Simulation summary

r2SCAN predicts that Tb2CuGe4O12 (P-1, no. 2) (T = 300 K) has a phonon thermal conductivity along the a axis of 3.8 W/m-K, a lattice thermal conductivity along the b axis of 4.1 W/m-K and a κ_ph ∥ c of 3.8 W/m-K.

r2SCAN gives AgZn2GaSe4 (I-42m, no. 121) (T = 300 K) a phonon thermal conductivity along the a axis of 3.2 W/m-K, a lattice thermal conductivity along the b axis of 3.2 W/m-K and a κ_ph ∥ c of 3.1 W/m-K.

r2SCAN gives ordered Mg0.5Zn0.5F2 (Pnc2, no. 30) (T = 300 K) a κ_L of 6.4 W/m-K, an isotopically pure lattice thermal conductivity of 6.4 W/m-K, a lattice thermal conductivity of a polycrystal with 100 nm grains of 4.8 W/m-K, a lattice contribution to the thermal diffusivity of 2.0 mm²/s, a ρc_v of 3.14 MJ/(m³ K) and a heat-capacity-weighted anharmonic phonon linewidth as a percentage of frequency of 2.1.

r2SCAN gives MgTiNi2Sb2 (I-42d, no. 122) (T = 600 K) a κ_L of 5.1 W/m-K, an isotopically pure lattice thermal conductivity of 5.2 W/m-K, a lattice thermal conductivity of a polycrystal with 100 nm grains of 3.7 W/m-K, a lattice contribution to the thermal diffusivity of 2.2 mm²/s, a ρc_v of 2.30 MJ/(m³ K) and a heat-capacity-weighted anharmonic phonon linewidth as a percentage of frequency of 1.3.

r2SCAN+rVV10 predicts that InGa2As3 (Cc, no. 9) (T = 600 K) has a κ_L of 7.6 W/m-K, an isotopically pure lattice thermal conductivity of 7.6 W/m-K, a lattice thermal conductivity of a polycrystal with 100 nm grains of 3.9 W/m-K, a lattice contribution to the thermal diffusivity of 4.5 mm²/s, a ρc_v of 1.68 MJ/(m³ K) and a heat-capacity-weighted anharmonic phonon linewidth as a percentage of frequency of 1.7.

r2SCAN gives Sr3RuO6 (R-3, no. 148) (T = 300 K) a phonon thermal conductivity along the a axis of 5.3 W/m-K, a lattice thermal conductivity along the b axis of 5.3 W/m-K and a κ_ph ∥ c of 3.9 W/m-K.

r2SCAN+rVV10 predicts that CuGa3As2Te2 (P-4m2, no. 115) (T = 300 K) has a κ_L of 14 W/m-K, an isotopically pure lattice thermal conductivity of 14 W/m-K, a lattice thermal conductivity of a polycrystal with 100 nm grains of 6.5 W/m-K, a lattice contribution to the thermal diffusivity of 8.6 mm²/s, a ρc_v of 1.59 MJ/(m³ K) and a heat-capacity-weighted anharmonic phonon linewidth as a percentage of frequency of 0.70.

r2SCAN+U predicts that ZrTaVO6 (P42nm) (at 600 K) has a κ_L of 3.7 W/m-K, an isotopically pure lattice thermal conductivity of 3.8 W/m-K, a lattice thermal conductivity of a polycrystal with 100 nm grains of 3.1 W/m-K, a lattice contribution to the thermal diffusivity of 1.1 mm²/s, a ρc_v of 3.28 MJ/(m³ K) and a heat-capacity-weighted anharmonic phonon linewidth as a percentage of frequency of 5.6.